DFT results

Mo substituting for W in Nb2WCo8Al [R3m] (1 in 4) was studied in GGA-PBEsol, where its electronic density of states near the Fermi level (within about 0.4 eV) equals 1.403 states/eV per atom, its degree of spin polarisation around EF equals -4.15 % and its max. atomic spin moment ms equals 0.164 Bohr magnetons. an Ag₂GaBS₄(100) slab [I4̄, no. 82] (5.5 Å film) was studied in r²SCAN, where its ionization energy equals 5.60 eV. an Y₂Al₃Si₂(001) slab [C2/m, no. 12] (6.4 Å film) was studied in r²SCAN, where its average distance from each atom to its closest neighbor equals 2.698 angstrom, its z_max − z_min of the slab's atomic positions equals 4.714 angstrom and its shortest nearest-neighbor distance equals 2.603 angstrom. a Ba₂As(110) slab [Fm3̄m, no. 225] (10.9 Å film) was studied in r²SCAN+SOC (remark: doubtful: it includes the strain energy of another functional's geometry), where its surface energy equals 0.47 J/m^2. Within PET-OMat-S (machine-learned potential), Pb5S3Se2 [C2/m] is found to have a B0 of 49 GPa. Within HSE, a Cd-on-Ga substitution (next to 1 Ga, 1 S and 2 Te) in a sheet of ordered GaTe₀.₅S₀.₅ (1 in 16) (remark: doubtful) is found to have a WF of 5.77 eV. Within MACE-MPA-0 (machine-learned potential), PdFe₂Cu₂Ni₂ [P1̄, no. 2] is found to have a Voigt–Reuss–Hill shear modulus of 61.40 GPa, an isotropic Young's modulus in the Voigt–Reuss–Hill (VRH) scheme of 163.3 GPa, a highest Γ-point phonon frequency of the simulation cell of 224.4 1/cm, an energy relative to the composition-weighted average of PdCu₄Ni₂ and PdFe₄Ni₂ in their P1̄ forms of 4.980 meV per atom, a polycrystalline Poisson's ratio ν (Hill average) of 0.330 and a longitudinal sound velocity vl (polycrystalline) of 5.215 km s⁻¹. Within r²SCAN, a neutral La vacancy in LaTa₂Ru₃ [P4/mmm, no. 123] (24-atom cell, from the pure elements) is found to have an energy of formation of 2.23 eV. a BiSO₃F(110) slab [P2₁/m, no. 11] (7.6 Å film) was studied in HSEsol+SOC (remark: doubtful: it includes the strain energy of another functional's geometry), where its surface energy equals 0.25 J/m^2. A Hf-on-Y substitution in a sheet of YI₃ (yttrium(III) iodide) (1 in 8) was studied in r²SCAN, where its total spin moment per cell equals 1 Bohr magnetons and its max. atomic spin moment ms equals 0.619 Bohr magnetons. Ti₅Si₃ (pentatitanium trisilicide) [P6₃/mcm, no. 193] was studied in GGA-PBEsol, where its electronic density of states near the Fermi level (within about 0.4 eV) equals 0.697 states/eV per atom. Sr₃Mg₄Au₄ [Immm, no. 71] was studied in GGA-PBEsol, where its electronic density of states near the Fermi level (within about 0.4 eV) equals 0.485 states/eV per atom. Within HLE17, a neutral Pt vacancy (site 3 of 4) in Ca2Pt7GaP3 [I-4m2] (26-atom cell) is found to have an electronic density of states near the Fermi level (within about 0.4 eV) of 0.363 states/eV per atom. an Ir₅Rh₄(001) slab [I4/mmm, no. 139] (5.7 Å film) was studied in vdW-DF, where its WF equals 4.98 eV. Within N12, Sc₃Mn₂IrGe₃ [Amm2, no. 38] is found to have a net magnetization of 0.38 μB/atom. Within GGA-PBEsol, a Pd₄Bi₃(101) slab [I4/mmm, no. 139] (3.5 Å film) is found to have a surface energy of 0.84 J/m^2. A Sb-on-Zr substitution in rock-salt zirconium monocarbide (1 in 16) was studied in r²SCAN, where its substitution energy E_sub equals 6.60 eV. The (11-20) surface of MgYAu4Zn2 [R-3m] (6.7 Å film) was studied in r²SCAN (remark: doubtful), where its electronic density of states near the Fermi level (within about 0.2 eV) equals 0.402 states/eV per atom. Within Stillinger-Weber (force field), ordered Hg₀.₂Zn₀.₈S₀.₄Te₀.₆ [Cm, no. 8] is found to have an average volume per atom of 25.8 Å³ per atom. A Zn-on-Ag substitution (next to 9 Ag and 3 Au) in AuAg₅ [P6̄2m, no. 189] (1 in 30) was studied in r²SCAN (remark: doubtful), where its electronic density of states near the Fermi level (within about 0.4 eV) equals 0.281 states/eV per atom. Within r²SCAN+rVV10, Pt₅Au₄ [I4/mmm, no. 139] is found to have an electronic density of states near the Fermi level (within about 0.4 eV) of 0.907 states/eV per atom. A slab model of the (110) surface of Ir₂ZnAl (about 13 Å thick, with Co for the outermost Ir) was studied in GGA-PBEsol, where its degree of spin polarisation around EF equals -56.11 % and its max. atomic spin moment ms equals 1.111 Bohr magnetons. Within PET-OMat-S (machine-learned potential), Ni₄CuRhAl₈ [Cmmm, no. 65] is found to have an E_f of -0.17 eV/atom. ordered Sc₀.₂In₀.₆Ga₀.₂N [R3m, no. 160] was studied in rMS-RPBEl, where its calculated Eg^dir equals 0.533 eV.